Calculated properties

Compound; Case; Functional; Remark; Result
H/Si0.5Ge0.5(100)-(2×1) at a coverage of one H on each dimer atom; "etch step (*Si)SiF3 + HF(g) → *SiH + SiF4(g) (HF breaking the last Si-Si back bond; once the site has reacted with 2 HF), initial-state bond distances at the Si site: 1.58, 1.59 and 1.59 Å to F, 2.33 Å to another Si, with the 2.33 Å bond breaking, surface cell of 1.22 nm²"; transition-state theory on HSE06-D3(BJ)//r2SCAN+rVV10 with a CCSD(T) cluster correction; "r2SCAN+rVV10 missed its lab check on barriers; one random arrangement of the alloy"; "log10 of the elementary-step rate per free surface site in s⁻¹ from the gas at p = 1 Torr and T = 25 °C -22.4; log10 of the elementary-step rate per free surface site in s⁻¹ from the gas at p = 1 Torr and T = 250 °C -11.6; log10 of the elementary-step rate per free surface site in s⁻¹ from the gas at p = 1 Torr and T = 600 °C -5.7; base-10 logarithm of the first-order rate constant in s⁻¹ for reaction of the adsorbed reactant at 25 °C -15.8; base-10 logarithm of the first-order rate constant in s⁻¹ for reaction of the adsorbed reactant at 250 °C -3.8"
α-quartz SiO2(0001) with 9.7 F per nm²; etch step (*O)2SiF2 + H2O(g) → (*O)SiF2(OH) + *OH (H2O breaking the Si-O back bond), 1.44 nm² cell; transition-state theory on HSE06-D3(BJ)//r2SCAN+rVV10 with a ωB97M-V cluster correction; "r2SCAN+rVV10 missed its lab check on barriers; a higher saddle may lie on the way"; "log10 of the elementary-step rate per free surface site in s⁻¹ from the gas at p = 1 Torr and T = 25 °C -13.5; log10 of the elementary-step rate per free surface site in s⁻¹ from the gas at p = 1 Torr and T = 250 °C -6.9; log10 of the elementary-step rate per free surface site in s⁻¹ from the gas at p = 1 Torr and T = 600 °C -3.3; base-10 logarithm of the first-order rate constant in s⁻¹ for reaction of the adsorbed reactant at 25 °C -8.4; base-10 logarithm of the first-order rate constant in s⁻¹ for reaction of the adsorbed reactant at 250 °C 0.0; base-10 logarithm of the first-order rate constant in s⁻¹ for reaction of the adsorbed reactant at 600 °C 4.4"
hydrogen-passivated Si(100)-2×1 surface with one H bonded to each dimer Si atom; reaction Si-H* + Si2H6 → Si-SiH3* + SiH4 (ligand exchange on a hydrogen-ended surface), computational cell spanning 1.18 nm^2; transition-state theory on HSE06-D3(BJ)//r2SCAN+rVV10 with a ωB97M-V cluster correction; not checked against measurements; "common logarithm of the reaction rate in s⁻¹ per open site under 1 Torr of reactant gas at 100 °C -26.4; common logarithm of the reaction rate in s⁻¹ per open site under 1 Torr of reactant gas at 200 °C -20.4; common logarithm of the reaction rate in s⁻¹ per open site under 1 Torr of reactant gas at 300 °C -16.4; common logarithm of the reaction rate in s⁻¹ per open site under 1 Torr of reactant gas at 400 °C -13.7; log10 of the first-order rate constant in s⁻¹ for barrier crossing from the adsorbed state at 100 °C -21.7; log10 of the first-order rate constant in s⁻¹ for barrier crossing from the adsorbed state at 200 °C -14.5"
Ga-adatom-stabilized clean GaN(000-1)-(2×2) surface; "reaction H2(g) → H* + H* (dissociative adsorption; H goes to the N rest atom and H to the Ga adatom) at an adatom and the nearest rest atom (bare Ga and bare N), 1.05 nm² simulation cell"; transition-state theory on RPBE//r2SCAN+rVV10; r2SCAN+rVV10 missed its lab check on barriers; "common logarithm of the barrier-crossing frequency per free site, in s⁻¹, from the gas at 1 Torr and 700 °C 1.4; common logarithm of the barrier-crossing frequency per free site, in s⁻¹, from the gas at 1 Torr and 900 °C 1.8; common logarithm of the barrier-crossing frequency per free site, in s⁻¹, from the gas at 1 Torr and 1100 °C 2.1"
clean β2(2×4) reconstruction of GaAs(001); "reaction AsH3(g) → AsH2* + H* (dissociative adsorption; AsH2 goes to the Ga atom and H to the As atom) at a threefold atom at the trench's edge and the dimer atom that it bears (bare Ga and bare As), 2.55 nm² simulation cell"; transition-state theory on r2SCAN+rVV10; this method missed its lab check on barriers; "common logarithm of the barrier-crossing frequency per free site, in s⁻¹, from the gas at 1 Torr and 400 °C -0.4; common logarithm of the barrier-crossing frequency per free site, in s⁻¹, from the gas at 1 Torr and 550 °C 0.2; common logarithm of the barrier-crossing frequency per free site, in s⁻¹, from the gas at 1 Torr and 700 °C 0.6; log₁₀ of the first-order rate constant for reaction from the adsorbed state, in s⁻¹, at 400 °C 5.0; log₁₀ of the first-order rate constant for reaction from the adsorbed state, in s⁻¹, at 550 °C 6.4; log₁₀ of the first-order rate constant for reaction from the adsorbed state, in s⁻¹, at 700 °C 7.3"
hydroxylated monoclinic HfO2(001), with 7.6 bridging OH per nm²; etch step *Hf + *OH + HI(g) → *Hf-I + H2O(g) (HI turning OH into H2O), 1.06 nm² cell; transition-state theory on ωB97M-V//r2SCAN+rVV10; "not checked against measurements; a barrierless path may exist; the products lie above the transition state"; "log10 of the gas-surface reaction rate per open site in s⁻¹ at 1 Torr and 250 °C, gas phase as the initial state 4.3; log10 of the gas-surface reaction rate per open site in s⁻¹ at 1 Torr and 600 °C, gas phase as the initial state 3.6; log10 of the first-order rate constant in s⁻¹ for reaction of the adsorbed reactant at 25 °C 7.8; log10 of the first-order rate constant in s⁻¹ for reaction of the adsorbed reactant at 250 °C 9.6; log10 of the first-order rate constant in s⁻¹ for reaction of the adsorbed reactant at 600 °C 10.5"
β-Si3N4(0001) with 6.0 NH2 and 6.0 NH per nm²; "reaction N-MoCl4* + NH3 → N-MoCl3(NH2)* + HCl (co-reactant's ligand exchange; following N-H* + MoCl5 → N-MoCl4* + HCl; the grafted Mo is bonded to one N of the surface; one surface proton has also moved), 1.50 nm² cell"; transition-state theory on rev-vdW-DF2//r2SCAN+rVV10; "r2SCAN+rVV10 missed its lab check on barriers; the products lie above the transition state"; "common logarithm of the barrier-crossing frequency per free site, in s⁻¹, from the gas at 1 Torr and 100 °C -2.9; common logarithm of the barrier-crossing frequency per free site, in s⁻¹, from the gas at 1 Torr and 200 °C -1.6; common logarithm of the barrier-crossing frequency per free site, in s⁻¹, from the gas at 1 Torr and 300 °C -0.7; common logarithm of the barrier-crossing frequency per free site, in s⁻¹, from the gas at 1 Torr and 400 °C 0.0; log₁₀ of the first-order rate constant for reaction from the adsorbed state, in s⁻¹, at 100 °C -2.1; log₁₀ of the first-order rate constant for reaction from the adsorbed state, in s⁻¹, at 200 °C 1.2"
H-terminated Ge(110); "reaction Si3H8(g) + H* → Si2H5* + SiH4(g) (exchange with a surface group; the molecule's Si atom gives one of its own H atoms to the leaving group, and takes the surface's) at a surface Ge atom, 1.36 nm² simulation cell"; transition-state theory on rev-vdW-DF2//r2SCAN+rVV10; not checked against measurements; "common logarithm of the barrier-crossing frequency per free site, in s⁻¹, from the gas at 1 Torr and 300 °C -10.4; common logarithm of the barrier-crossing frequency per free site, in s⁻¹, from the gas at 1 Torr and 400 °C -8.7; common logarithm of the barrier-crossing frequency per free site, in s⁻¹, from the gas at 1 Torr and 500 °C -7.4; log₁₀ of the first-order rate constant for reaction from the adsorbed state, in s⁻¹, at 300 °C -1.8; log₁₀ of the first-order rate constant for reaction from the adsorbed state, in s⁻¹, at 400 °C 0.3; log₁₀ of the first-order rate constant for reaction from the adsorbed state, in s⁻¹, at 500 °C 1.8"
NiCl2(10-14); ligand transfer Cl* + CF3COOH → CF3COO* + HCl, which hands CF3COO to a top Ni atom (originally bonded to 5 Cl), in-plane supercell area: 1.44 nm2; transition-state theory on rev-vdW-DF2//r2SCAN+rVV10; "r2SCAN+rVV10 missed its lab check on barriers; a lower path may exist; the products lie above the transition state"; "log10 of the gas-surface reaction rate per open site in s⁻¹ at 1 Torr and 150 °C, gas phase as the initial state -2.5; log10 of the gas-surface reaction rate per open site in s⁻¹ at 1 Torr and 250 °C, gas phase as the initial state -2.0; log10 of the gas-surface reaction rate per open site in s⁻¹ at 1 Torr and 350 °C, gas phase as the initial state -1.6; log10 of the first-order rate constant in s⁻¹ for reaction of the adsorbed reactant at 150 °C 1.6; log10 of the first-order rate constant in s⁻¹ for reaction of the adsorbed reactant at 250 °C 3.7; log10 of the first-order rate constant in s⁻¹ for reaction of the adsorbed reactant at 350 °C 5.2"